Computed values

MgTi$_2$Pt$_2$CuZn$_2$ in No. 115 by r2SCAN -> states at the Fermi level 0.54 per eV per atom
Au$_4$Zn$_5$Al in No. 12 by r2SCAN -> states at the Fermi level 0.22 per eV per atom
Pd5Pt4Zn in Pmmm by r2SCAN -> states at the Fermi level 1.37 per eV per atom
Zr4InC2Se in P-6m2 by r2SCAN -> states at the Fermi level 0.18 per eV per atom
Ti$_2$NbNi in No. 123 by r2SCAN -> states at the Fermi level 1.11 per eV per atom
Ca$_2$Ni$_2$P in No. 15 by r2SCAN -> states at the Fermi level 0.50 per eV per atom
Sc$_2$Pt$_3$Cu$_2$ in No. 12 by r2SCAN -> states at the Fermi level 0.42 per eV per atom
Y$_5$CoAg$_2$ in No. 55 by r2SCAN -> states at the Fermi level 0.85 per eV per atom